CGeSn$_2$ (I$\bar{4}$2d, no. 122) | PBEsol on HSE06 bands + spin-orbit coupling | 300 K electron mobility averaged over x, y and z: 50120 cm²/Vs | electron mobility perpendicular to the c axis at 300 K: 49770 cm²/Vs | mobility of electrons parallel to the c axis at T = 300 K: 50800 cm²/Vs | orientation-averaged mobility of holes at 300 K: 611.8 cm²/Vs | in-plane (ab) hole mobility at 300 K: 488.9 cm²/Vs | mobility of holes in the c direction at 300 K: 857.6 cm²/Vs
CHf$_2$ (P$\bar{3}$1m, no. 162), at the lattice parameters of Nb$_2$C | r2SCAN meta-GGA | softest optical mode frequency at q = 0 (negative if unstable): 64.74 cm^-1